{"compound": "Al3 As6 Ga4 P1", "space_group": "R3m", "system": "uniaxial [0001] strain of +3%, laterally clamped", "method": "HSE06", "minimum optical phonon frequency ω_min at the Γ point (imaginary modes negative) [cm-1]": 38.90}
{"compound": "Rb4TeSe", "space_group": "P4/mmm", "method": "PBEsol", "minimum optical phonon frequency ω_min at the Γ point (imaginary modes negative) [cm-1]": 47.97, "average ε_∞": 3.478, "directionally averaged long-wavelength refractive index": 1.865, "optical birefringence (extraordinary minus ordinary)": 0.004}
{"compound": "Cl1 Cs1 H1 O1 Rb1", "space_group": "P1", "method": "r²SCAN+D3(BJ)", "minimum optical phonon frequency ω_min at the Γ point (imaginary modes negative) [cm-1]": 27.55, "average ε_∞": 2.383, "directionally averaged long-wavelength refractive index": 1.544}
{"compound": "irarsite (IrAsS)", "space_group": "P213", "method": "r2SCAN", "minimum optical phonon frequency ω_min at the Γ point (imaginary modes negative) [cm-1]": 129.5, "average ε_∞": 13.84, "directionally averaged long-wavelength refractive index": 3.720, "optical birefringence (extraordinary minus ordinary)": 0.000}
{"compound": "Cd1 Pb5 S2 Se4", "space_group": "P1", "system": "lattice parameters set to CdHg5S2Se4 values", "method": "PBEsol", "minimum optical phonon frequency ω_min at the Γ point (imaginary modes negative) [cm-1]": 20.82}
{"compound": "CaLiLuIn", "space_group": "F-43m", "method": "PBEsol", "minimum optical phonon frequency ω_min at the Γ point (imaginary modes negative) [cm-1]": 99.84}
{"compound": "Ag2 Au1 Rb1 S2", "space_group": "C2/m", "system": "+0.8% isotropic strain within the (010) plane", "method": "PBEsol", "minimum optical phonon frequency ω_min at the Γ point (imaginary modes negative) [cm-1]": 45.49, "average ε_∞": 5.566, "directionally averaged long-wavelength refractive index": 2.359}
{"compound": "yttrium fluoroselenide", "space_group": "P63mc", "method": "PBEsol+D3(BJ)", "minimum optical phonon frequency ω_min at the Γ point (imaginary modes negative) [cm-1]": 43.93, "average ε_∞": 5.353, "directionally averaged long-wavelength refractive index": 2.314, "optical birefringence (extraordinary minus ordinary)": 0.078}
{"compound": "Al2 As1 Bi1", "space_group": "C222", "method": "r2SCAN", "minimum optical phonon frequency ω_min at the Γ point (imaginary modes negative) [cm-1]": 54.94, "orientation-averaged phonon thermal conductivity at 300 K [W/m-K]": 16.93, "orientation-averaged phonon thermal conductivity at 300 K for isotopically pure material [W/m-K]": 16.93}
{"compound": "Ir6 Nb1 W1", "space_group": "P-6m2", "method": "PET-OMat-S (machine-learned potential)", "minimum optical phonon frequency ω_min at the Γ point (imaginary modes negative) [cm-1]": 91.68}
{"compound": "Ba1 Cd3 Zn1", "space_group": "I4mm", "method": "HSE06", "minimum optical phonon frequency ω_min at the Γ point (imaginary modes negative) [cm-1]": 56.42}
{"compound": "Ni3 Si2 Zr1", "space_group": "P6/mmm", "method": "r2SCAN", "remark": "doubtful", "minimum optical phonon frequency ω_min at the Γ point (imaginary modes negative) [cm-1]": 105.8}